DFT results

According to r²SCAN-L, hcp Li (P63/mmc, No. 194) has a density of states within about 0.4 eV of the Fermi energy of 0.475 states/eV per atom.